| Formula | System | Functional | Remark | Result |
|---|---|---|---|---|
| surface reaction cyclo[CH2CH2CHCHCH](ads) → CpH(ads) + H(ads) on Mo(111) | - | optB88-vdW//rev-vdW-DF2 | the same calculation in rev-vdW-DF2 missed its lab check | barrier height from the adsorbed reactant to the transition state 0.23 eV |
| the reaction N2H4* → NH2NH* + H* on Ru(0001) precovered with 1.3 (Cp) per nm² | 1.59 nm² cell | optB88-vdW//rev-vdW-DF2 | the same calculation in rev-vdW-DF2 missed its lab check on clean surfaces' barriers | barrier height from the adsorbed reactant to the transition state 0.95 eV; reverse activation barrier from the separately adsorbed products 1.68 eV |
| CCO* dissociation to C2* + O* at the (111) surface of iridium | - | optB88-vdW//rev-vdW-DF2 | the same calculation in rev-vdW-DF2 missed its lab check | barrier height from the adsorbed reactant to the transition state 3.24 eV |
| the reaction Rh(acac)3* → Rh(CH3C(O)CHC(CH2)O)(acac)2* + H* on Rh(111) precovered with 3.8 CO per nm² | 1.57 nm² cell, acac: acetylacetonate | r2SCAN+rVV10//rev-vdW-DF2 | the same calculation in rev-vdW-DF2 missed its lab check on clean surfaces' barriers; the barrier may be too high, as the path starts above the reactants' lowest state; the slab's lower magnetic state isn't used | barrier height from the adsorbed reactant to the transition state 0.40 eV; change in apparent activation energy relative to the clean surface, both measured from the gas phase -0.53 eV |
| SiCl2F2(ads) → SiClF2(ads) + Cl(ads) on C54-TiSi2(131) (Si/Ti termination, a < b < c) | - | RPBE//rev-vdW-DF2 | - | barrier height from the adsorbed reactant to the transition state 0.34 eV; E_TS relative to the gas-phase reactant 0.35 eV |
| bond cleavage in adsorbed SiClN(C(CH3)(NCH(CH3)2))(CH(CH3)2) yielding the adsorbates SiN(C(CH3)(NCH(CH3)2))(CH(CH3)2) and Cl on NiSi(111) with mixed Ni/Si termination | - | optB88-vdW//rev-vdW-DF2 | the same calculation in rev-vdW-DF2 missed its lab check; the surface itself rearranges | barrier height from the adsorbed reactant to the transition state 0.33 eV |
| CH3NHCH* dissociation to CH3NHC* + H* at the (110) surface of tungsten | - | r2SCAN+rVV10//rev-vdW-DF2 | the same calculation in rev-vdW-DF2 missed its lab check | barrier height from the adsorbed reactant to the transition state 0.26 eV |
| elementary step CHCHCCHCH* + * → CHCHC* + C2H2* on Si-terminated NiSi2(111) | - | rev-vdW-DF2 | this method missed its lab check | barrier height from the adsorbed reactant to the transition state 1.80 eV |
| O loss from HCO* to give CH* and O* on the Si-terminated (10-11) facet of hexagonal-phase MoSi2 | - | optB88-vdW//rev-vdW-DF2 | the same calculation in rev-vdW-DF2 missed its lab check | barrier height from the adsorbed reactant to the transition state 0.42 eV |
| reaction Ti(C6H6)* → Ti(cyclo[CCHCHCHCHCH])* + H* on Al-terminated γ-TiAl(110) | - | r2SCAN+rVV10//rev-vdW-DF2 | the same calculation in rev-vdW-DF2 missed its lab check; the energy of spin polarization is rev-vdW-DF2's; the slab's lower magnetic state isn't used | barrier height from the adsorbed reactant to the transition state 1.90 eV |
| CH3NCH* dissociation to CH3NC* + H* at the (111) surface of copper | - | r2SCAN+rVV10//rev-vdW-DF2 | the same calculation in rev-vdW-DF2 missed its lab check | barrier height from the adsorbed reactant to the transition state 0.98 eV |
| dissociation of adsorbed Ni(CH3C(O)CHC(CH2)O)(acac) into Ni(acac)* and CH3C(O)CHC(CH2)O* on Ni(111) | acac: acetylacetonate | optB88-vdW//rev-vdW-DF2 | the same calculation in rev-vdW-DF2 missed its lab check | barrier height from the adsorbed reactant to the transition state 0.96 eV |